First-principles data

tetragonal MgRh2W (P4/mmm) was studied in PET-OMAD-S (machine-learned potential), where its elastic constant C44 equals 117.6 GPa, its Poisson's ratio (Hill average) equals 0.280, its longitudinal speed of sound in a polycrystal equals 4.975 km/s, its transverse speed of sound in a polycrystal equals 2.750 km/s and its elastic Debye temperature equals 373.1 K.
tetragonal AgSiZn5 (P4/mmm) was studied in HISS, where its computed band gap equals 0.00 eV.
rhombohedral GaHf2Mn3 (R-3m) was studied in HISS, where its lowest optical phonon at the zone centre (negative if imaginary) equals 112.1 cm⁻¹.
tetragonal AlGe2LaTi (I-4m2) was studied in PET-OMat-S (machine-learned potential), where its energy of formation equals -0.62 eV/atom.
tetragonal Ag3PdZn4 (P4/mmm) was studied in HSE06, where its energy of formation equals -0.23 eV/atom.
Within r²SCAN, delafossite CuO2Sc (R-3m) (uniaxial strain ε = -1.6% along [1-100]) is found to have a static permittivity of 12.3.
Within r²SCAN, monoclinic NbO2 (C2/m) is found to have a mean distance from the Nb site to its first shell of neighbours of 2.036 Å.
Within SevenNet-l3i5 (machine-learned potential), rhombohedral ordered Mg0.4Zn0.6Se0.8Te0.2 (R3m) (-3.6% strain along the [1-100] axis, no transverse cell relaxation) is found to have a lowest optical phonon at the zone centre (negative if imaginary) of 21.62 cm⁻¹.
Within GGA-PBEsol, orthorhombic CuV3 (Cmmm) is found to have a bulk modulus of 188 GPa.
tetragonal ordered NbNiSi0.25Ge0.75 (I4mm) (uniaxial strain ε = +0.75% along [110]) was studied in GGA-PBEsol (remark: without LO-TO splitting), where its top optical phonon equals 399 cm-1.
Within optPBE-vdW, hexagonal C2CdSSc4 (P-6m2) (lattice parameters set to MgSc4C2S values) is found to have a density of states within about 0.2 eV of the Fermi level of 0.577 states/eV per atom.
Within PET-OMAD-S (machine-learned potential), cubic AlRu4Sn3 (Im-3m) is found to have a transverse speed of sound in a polycrystal of 2.921 km/s and an elastic Debye temperature of 389.6 K.